## Zr2CoH5 (P4/ncc), (211) surface, ending in H over H and H
r2SCAN results
work function: 3.7 eV